r2SCAN gives Pt$_3$ZnAl$_2$ in P4/mmm, tetragonal a 400–700 nm absorption cross section per volume of a sphere in water in the small-particle limit of 19 μm²/μm³ and a 700–1350 nm absorption cross section per volume of a sphere in water in the small-particle limit of 6.8 μm²/μm³.
r2SCAN gives V$_2$WMn$_3$ in P4/mmm, tetragonal a 400–700 nm absorption cross section per volume of a sphere in water in the small-particle limit of 10 μm²/μm³ and a 700–1350 nm absorption cross section per volume of a sphere in water in the small-particle limit of 5.5 μm²/μm³.
r2SCAN predicts that ZrFeAs in I4/mmm, tetragonal has a 400–700 nm absorption cross section per volume of a sphere in water in the small-particle limit of 15 μm²/μm³ and a 700–1350 nm absorption cross section per volume of a sphere in water in the small-particle limit of 5.1 μm²/μm³.
r2SCAN predicts that MgFePt$_6$ in P4/mmm, tetragonal has a 400–700 nm absorption cross section per volume of a sphere in water in the small-particle limit of 11 μm²/μm³ and a 700–1350 nm absorption cross section per volume of a sphere in water in the small-particle limit of 3.1 μm²/μm³.
r2SCAN predicts that Hf$_2$Au$_3$ in P4/nmm, tetragonal has a 400–700 nm absorption cross section per volume of a sphere in water in the small-particle limit of 11 μm²/μm³ and a 700–1350 nm absorption cross section per volume of a sphere in water in the small-particle limit of 5.2 μm²/μm³.
r2SCAN gives Ca$_2$Rh$_5$Sn$_4$ in Fmmm, orthorhombic a 400–700 nm absorption cross section per volume of a sphere in water in the small-particle limit of 22 μm²/μm³ and a 700–1350 nm absorption cross section per volume of a sphere in water in the small-particle limit of 4.7 μm²/μm³.
r2SCAN predicts that La$_3$MgAl$_8$ in R3m, rhombohedral has a 400–700 nm absorption cross section per volume of a sphere in water in the small-particle limit of 11 μm²/μm³ and a 700–1350 nm absorption cross section per volume of a sphere in water in the small-particle limit of 3.5 μm²/μm³.
r2SCAN predicts that ordered Hf$_{0.2}$Ti$_{0.8}$Rh in P4/mmm, tetragonal has a 400–700 nm absorption cross section per volume of a sphere in water in the small-particle limit of 12 μm²/μm³ and a 700–1350 nm absorption cross section per volume of a sphere in water in the small-particle limit of 6.6 μm²/μm³.